Computed values

Crystal	Symmetry	Theory	Result
La5PTe5	C2/m	r²SCAN+rVV10	plasma frequency 2.82 eV; root-mean-square Fermi velocity 5.18 ×10⁵ m/s; bulk resistivity × electron mean free path 33.2 ×10⁻¹⁶ Ω m²; plasma frequency along the direction where it is lowest 2.45 eV; largest intraband plasma frequency 3.20 eV; resistivity × MFP along the best axis 27.1 ×10⁻¹⁶ Ω m²
C12H36AlCl3O6S6	R-3	HSE06 hybrid DFT	calculated direct gap Eg^dir 5.48 eV; calculated band gap with SOC 5.44 eV
monoclinic TlC3ON3	C2/c	r2SCAN meta-GGA	number of 2p electrons per oxygen atom in filled states 4.3; VBM-referenced center of mass of the occupied O 2p partial DOS -4.27 eV; number of 2p electrons per nitrogen atom in filled states 3.3; VBM-referenced center of mass of the occupied N 2p partial DOS -4.74 eV
KNaAgSb	P21/m	r²SCAN+rVV10	magnitude of e²qQ/h at the Sb site 112 MHz; highest pure quadrupole resonance frequency of antimony 30.3 MHz
orthorhombic Y6MgZn5	Immm	r2SCAN meta-GGA	nearest-neighbour Y–Zn distance 3.04 angstrom; nearest-neighbour Y–Mg distance 3.17 angstrom
monoclinic CsAgInBr6	C2	HSE06 hybrid DFT	maximum absolute local magnetic moment on Ag (atomic-sphere integration) 0.33 μB; maximum absolute local magnetic moment on Br (atomic-sphere integration) 0.14 μB
Ca2Co12As7	P-6	r2SCAN meta-GGA	plasma frequency 1.59 eV; root-mean-square Fermi velocity 2.20 ×10⁵ m/s; bulk resistivity × electron mean free path 46.3 ×10⁻¹⁶ Ω m²; plasma frequency along the direction where it is lowest 1.01 eV; largest intraband plasma frequency 2.37 eV; resistivity × MFP along the best axis 22.8 ×10⁻¹⁶ Ω m²
tetragonal PdPt2AgB	P4/mmm	r2SCAN meta-GGA	main component Vzz of the EFG tensor at B 0.56 ×10²¹ V/m²; B-site field-gradient asymmetry parameter 0.00; magnitude of e²qQ/h at the B site 0.545 MHz; highest pure quadrupole resonance frequency of boron 0.273 MHz